1. Si₃H₈* → SiH₃SiH₂SiH₂* + H* step on the Si-terminated PtSi(011) slab (axes b < a < c): harmonic transition-state theory on r2SCAN+rVV10//rev-vdW-DF2 (remark: the same calculation in rev-vdW-DF2 missed its lab check on barriers) decadic logarithm of the forward rate coefficient in s⁻¹ at 200 °C 10.3, decadic logarithm of the forward rate coefficient in s⁻¹ at 300 °C 10.5, decadic logarithm of the forward rate coefficient in s⁻¹ at 400 °C 10.7, 300 °C reverse rate constant per site at unit coverages, log10(k/s⁻¹) -3.3, log10 of the reaction probability per gas-surface collision at 300 °C -1.7
2. the reaction Ru(CH3NC(CH3)NCH2)(Me-amd)* → Ru(Me-amd)* + CH3NC(CH3)NCH2* on Ru(10-11), Me-amd: N,N'-dimethylacetamidinate: harmonic transition-state theory on r2SCAN+rVV10//rev-vdW-DF2 (remark: the same calculation in rev-vdW-DF2 missed its lab check on barriers; the barrier may be too low, as DFT didn't follow the whole path) decadic logarithm of the forward rate coefficient in s⁻¹ at 200 °C 1.1, decadic logarithm of the forward rate coefficient in s⁻¹ at 300 °C 3.5, decadic logarithm of the forward rate coefficient in s⁻¹ at 400 °C 5.2, 300 °C reverse rate constant per site at unit coverages, log10(k/s⁻¹) 1.5
3. the reaction Ir(MeCp)(cod)* + H* → Ir(cod)* + MeCpH* on Ir(211), MeCpH: 1-methylcyclopentadiene, cod: 1,5-cyclooctadiene: harmonic transition-state theory on rev-vdW-DF2 (remark: this method missed its lab check on barriers; a much lower path may exist) log10 of the forward rate constant in site⁻¹ s⁻¹ at 200 °C and unit coverages -2.0, log10 of the forward rate constant in site⁻¹ s⁻¹ at 300 °C and unit coverages 0.8, log10 of the forward rate constant in site⁻¹ s⁻¹ at 400 °C and unit coverages 2.7, 300 °C reverse rate constant per site at unit coverages, log10(k/s⁻¹) -10.1
4. the reaction SiH2F2* → SiHF2* + H* on Si-terminated MnP-type RhSi(011) (axes b < a < c): harmonic transition-state theory on r2SCAN+rVV10//rev-vdW-DF2 (remark: the same calculation in rev-vdW-DF2 missed its lab check on barriers; the barrier may be too low, as DFT didn't follow the whole path) decadic logarithm of the forward rate coefficient in s⁻¹ at 200 °C 12.9, decadic logarithm of the forward rate coefficient in s⁻¹ at 300 °C 12.9, decadic logarithm of the forward rate coefficient in s⁻¹ at 400 °C 12.9, 300 °C reverse rate constant per site at unit coverages, log10(k/s⁻¹) 4.3, log10 of the reaction probability per gas-surface collision at 300 °C 0.0
5. reaction Ti(CH3CH(CH3)O)4* → Ti(CH3CH(CH3)O)3* + CH3CH(CH3)O* on Si-terminated C54-TiSi2(111) precovered with 17.6 Ti per nm², 1.82 nm² surface supercell: harmonic transition-state theory on RPBE//rev-vdW-DF2 (remark: an adsorbed state may be short-lived; only an estimate, as no saddle converged; may be too fast, as any rise to the separated fragments isn't counted) decadic logarithm of the forward rate coefficient in s⁻¹ at 200 °C 10.5, decadic logarithm of the forward rate coefficient in s⁻¹ at 300 °C 10.8, decadic logarithm of the forward rate coefficient in s⁻¹ at 400 °C 11.1
6. dissociation of adsorbed NH₂NH into adsorbed NH₂N and H on Cu(111): harmonic transition-state theory on RPBE//rev-vdW-DF2 decadic logarithm of the forward rate coefficient in s⁻¹ at 200 °C 1.4, decadic logarithm of the forward rate coefficient in s⁻¹ at 300 °C 3.7, decadic logarithm of the forward rate coefficient in s⁻¹ at 400 °C 5.3, 300 °C reverse rate constant per site at unit coverages, log10(k/s⁻¹) 5.6
7. Langmuir–Hinshelwood step AlI(a) + H(a) → Al(a) + HI(a) on the (111) face of Mo: harmonic transition-state theory on rev-vdW-DF2 (remark: this method missed its lab check on barriers; only an estimate, as no saddle converged) log10 of the forward rate constant in site⁻¹ s⁻¹ at 200 °C and unit coverages -8.4, log10 of the forward rate constant in site⁻¹ s⁻¹ at 300 °C and unit coverages -4.6, log10 of the forward rate constant in site⁻¹ s⁻¹ at 400 °C and unit coverages -1.9, 300 °C reverse rate constant per site at unit coverages, log10(k/s⁻¹) 10.2
8. Al(CH₃)Cl(a) → Al(CH₃)(a) + Cl(a) on Al₃Sc(111)-Al/Sc: harmonic transition-state theory on RPBE//rev-vdW-DF2 decadic logarithm of the forward rate coefficient in s⁻¹ at 200 °C 11.2, decadic logarithm of the forward rate coefficient in s⁻¹ at 300 °C 11.5, decadic logarithm of the forward rate coefficient in s⁻¹ at 400 °C 11.7, 300 °C reverse rate constant per site at unit coverages, log10(k/s⁻¹) 11.9
9. H atom transfer from adsorbed CH₂NH₂ to the Si-terminated TaSi₂(101̄2) surface, leaving CHNH₂*: harmonic transition-state theory on RPBE//rev-vdW-DF2 decadic logarithm of the forward rate coefficient in s⁻¹ at 200 °C 0.7, decadic logarithm of the forward rate coefficient in s⁻¹ at 300 °C 2.8, decadic logarithm of the forward rate coefficient in s⁻¹ at 400 °C 4.3
10. Al–Cl scission step Al(C5H7O2)Cl* → Al(C5H7O2)* + Cl* (C5H7O2 = acetylacetonate) on Al/Ir-terminated IrAl(110), acac: acetylacetonate: harmonic transition-state theory on RPBE//rev-vdW-DF2 decadic logarithm of the forward rate coefficient in s⁻¹ at 200 °C 13.0, decadic logarithm of the forward rate coefficient in s⁻¹ at 300 °C 13.1, decadic logarithm of the forward rate coefficient in s⁻¹ at 400 °C 13.1, 300 °C reverse rate constant per site at unit coverages, log10(k/s⁻¹) 6.8
11. the reaction Al(CH3)3* + RuCl2(CO)3* → Al(CH3)3Cl* + RuCl(CO)3* on Al-terminated RuAl(100): harmonic transition-state theory on rev-vdW-DF2 (remark: this method missed its lab check on barriers; no saddle, as the path falls straight to the products) log10 of the forward rate constant in site⁻¹ s⁻¹ at 200 °C and unit coverages 13.0, log10 of the forward rate constant in site⁻¹ s⁻¹ at 300 °C and unit coverages 13.0, log10 of the forward rate constant in site⁻¹ s⁻¹ at 400 °C and unit coverages 12.8
12. reaction Mo(CH3C(CH2)(CH3)N)((CH3)3CN)* → Mo((CH3)3CN)* + CH3C(CH2)(CH3)N* on Mo/N-terminated β-Mo2N(001): harmonic transition-state theory on r2SCAN+rVV10//rev-vdW-DF2 (remark: the same calculation in rev-vdW-DF2 missed its lab check on barriers; the program warned about an electronic state) decadic logarithm of the forward rate coefficient in s⁻¹ at 200 °C -4.2, decadic logarithm of the forward rate coefficient in s⁻¹ at 300 °C -1.1, decadic logarithm of the forward rate coefficient in s⁻¹ at 400 °C 1.0, 300 °C reverse rate constant per site at unit coverages, log10(k/s⁻¹) 10.3
13. decomposition of adsorbed CNH₂ to adsorbed NH₂ and adsorbed atomic carbon on the Ni(111) surface: harmonic transition-state theory on RPBE//rev-vdW-DF2 decadic logarithm of the forward rate coefficient in s⁻¹ at 200 °C -8.8, decadic logarithm of the forward rate coefficient in s⁻¹ at 300 °C -5.1, decadic logarithm of the forward rate coefficient in s⁻¹ at 400 °C -2.5, 300 °C reverse rate constant per site at unit coverages, log10(k/s⁻¹) 3.5
14. CH₃C(CH₂)NCHCNC* → CH₃C(CH₂)NCHC* + CN* over Ni-terminated δ-Ni₂Si (100) (b < a < c): harmonic transition-state theory on r2SCAN+rVV10//rev-vdW-DF2 (remark: the same calculation in rev-vdW-DF2 missed its lab check on barriers) decadic logarithm of the forward rate coefficient in s⁻¹ at 200 °C 4.7, decadic logarithm of the forward rate coefficient in s⁻¹ at 300 °C 6.2, decadic logarithm of the forward rate coefficient in s⁻¹ at 400 °C 7.3
15. elementary step AlClF₂* → AlClF* + F* on the Al-terminated (110) surface of γ-TiAl: harmonic transition-state theory on RPBE//rev-vdW-DF2 decadic logarithm of the forward rate coefficient in s⁻¹ at 200 °C 6.4, decadic logarithm of the forward rate coefficient in s⁻¹ at 300 °C 7.6, decadic logarithm of the forward rate coefficient in s⁻¹ at 400 °C 8.4, 300 °C reverse rate constant per site at unit coverages, log10(k/s⁻¹) 11.2, log10 of the reaction probability per gas-surface collision at 300 °C 0.0
16. fragmentation Ta(NH)Br(a) → TaBr(a) + NH(a) on (101̄1)-oriented ε-TaN with nitrogen termination: harmonic transition-state theory on r2SCAN+rVV10//rev-vdW-DF2 (remark: the same calculation in rev-vdW-DF2 missed its lab check on barriers; the saddle has no imaginary mode on a rigid slab) decadic logarithm of the forward rate coefficient in s⁻¹ at 200 °C 3.1, decadic logarithm of the forward rate coefficient in s⁻¹ at 300 °C 4.8, decadic logarithm of the forward rate coefficient in s⁻¹ at 400 °C 5.9, 300 °C reverse rate constant per site at unit coverages, log10(k/s⁻¹) 7.7